Calculated properties

| Formula | Symmetry | System | Method | Remark | Result |
|---|---|---|---|---|---|
| YLuCu2C2 | Fmmm | - | PBEsol | - | ΔHf -0.19 eV atom⁻¹ |
| hexagonal BCaNi4 | P6/mmm | Ga at the B position, 1 out of 6 | MS-PBEl | - | N(E) within ~0.4 eV of EF 0.877 states/eV per atom |
| Sc3C | R-3m | - | MACE-MPA-0 (machine-learned potential) | - | ΔHf -0.30 eV atom⁻¹ |
| tetragonal AgGa2Pt2 | P4/mbm | neutral Pt vacancy, 30-atom supercell, referenced to the pure elements | PET-OMAD-S (machine-learned potential) | - | formation enthalpy 1.39 eV |
| InGa6P7 | P1 | neutral In interstitial, 28-atom cell, from the pure elements | PBEsol | doubtful | formation enthalpy 3.95 eV |
| tetragonal MoNi2Ti3(1 1 0) surface | P4/mmm | 8.7 Å thin film | SG4 | - | workfunction 4.22 eV |
| Sc3RuPt2 | P-3m1 | (10-10) surface, 15.8 Å film | r²SCAN | - | workfunction 3.55 eV |
| InSb2Se | - | neutral Se on the In site in a sheet, 36-atom supercell, referenced to the pure elements | r²SCAN | - | formation enthalpy 1.84 eV |
| VMo3N4 | P-6m2 | neutral N vacancy (next to 3 Mo and 3 V), 32-atom cell | r²SCAN | - | N(E) within ~0.4 eV of EF 0.409 states/eV per atom |
| tetragonal PbSe5Sr4 | I4/m | - | HSE06 | - | a-axis lattice constant 9.895 angstrom; length of lattice vector c 6.244 angstrom |
| orthorhombic ordered InTe0.5S0.5 | Ima2 | - | LDA | doubtful: the cell and its end members may not have kept one structure | mixing enthalpy with respect to I4/mcm InTe and I4/mcm InS 26.36 meV atom⁻¹ |
| trigonal Bi6Cu2GeSe14Si | P3 | - | PBEsol | - | mixing enthalpy with respect to P63 Bi3CuSiSe7 and P63 Bi3CuGeSe7 0.191 meV atom⁻¹ |
| Ga6AlSb7 | R3 | neutral Al-on-Ga antisite (site 2 of 2), 28-atom cell, from the pure elements | LAK | doubtful: it includes the strain energy of another functional's geometry | formation enthalpy 0.10 eV |
| dicobalt germanide (Co2Ge) | - | (100) film, ≈7 Å thick, Co → Pt substitution at the outermost Co sites | HSE06 | - | calculated band gap Eg 0.00 eV |
| rhombohedral Cd5MgTe6 | R3 | vanadium at the Cd position (site 1 of 3), 1 out of 10 | HSE06 | doubtful | calculated largest Eg near the Fermi energy 1.122 eV |
| monoclinic CaCu2Ge6Pd4Sr3 | Cm | - | HSE06 | - | volume per atom 20.9 Å³ per atom |
| trigonal CoIrO6Sr | P312 | neutral H interstitial defect, periodic cell with 27 atoms | optPBE-vdW | - | N(E) within ~0.4 eV of EF 0.661 states/eV per atom; DOS spin polarization near EF -0.59 %; total spin magnetic moment of the cell 1.095 Bohr magnetons; maximum local spin moment 0.392 Bohr magnetons |
| chalcopyrite copper aluminum selenide | - | Ta at the Cu position, 1 out of 8 | AM05 | - | total spin magnetic moment of the cell 3.925 Bohr magnetons; maximum local spin moment 1.778 Bohr magnetons |
| baria (BaO) | - | (10-10) film, slab thickness of about 8 Å | PBEsol+SOC | - | EA 1.11 eV |
| rhombohedral O2ScSn | R-3m | neutral interstitial Sn, periodic cell with 28 atoms | r²SCAN | - | maximum atomic displacement in the host lattice 0.965 angstrom |
| In8S2Se5Te | - | sheet | LDA | doubtful | VBM depth below vacuum 5.98 eV |
| orthorhombic Al4Ga2InP7 | Imm2 | neutral In on the P site (site 7 of 7), periodic cell with 28 atoms | HSE06 | - | calculated HOMO-LUMO gap 0.000 eV |
| trigonal Al5GaN6 | P3m1 | C at the N position (site 5 of 6), 5.56% C doping | mBJ | - | total spin magnetic moment of the cell 1 Bohr magnetons; maximum local spin moment 0.361 Bohr magnetons |
| hexagonal H6HfK2(10-10) surface | P-62m | 5.4 Å thin film | revTPSS | - | VBM depth below vacuum 3.93 eV |
| trigonal I6KMnSb(11-20) surface | P312 | 15.1 Å thin film | LDA | - | EA 4.22 eV |
| monoclinic NbPtS2Se2 | Pm | - | rVV10 | - | ΔHf -0.60 eV atom⁻¹ |
| tetragonal InMg3Nb6Zn2 | I4mm | - | PET-OMat-S (machine-learned potential) | - | ΔHf 0.08 eV atom⁻¹ |
| monoclinic HfSe8TaZr2 | P2/m | neutral Zr vacancy (site 2 of 2), periodic cell with 24 atoms | rVV10 | doubtful: the cell, or its vacuum, may be too small for this result | N(E) within ~0.4 eV of EF 0.377 states/eV per atom |
| triclinic Li4H16As3PC4O12 | P1 | - | r2SCAN+D3(BJ) | doubtful: the cell isn't fully relaxed | volume per atom 10.2 Å³ per atom |
| hexagonal Hf3InN2 | P63/mmc | Al at the In position, 1 out of 6 | r²SCAN | - | substitution energy -0.16 eV |
| Rb2CaZn2Se2S2 | Cm | - | LDA | - | mixing enthalpy with respect to C2/m Rb2CaZn2Se4 and C2/m Rb2CaZn2S4 6.027 meV atom⁻¹ |
| Hf2IrCo2 | P4/mbm | - | PBEsol | - | compression modulus 203 GPa |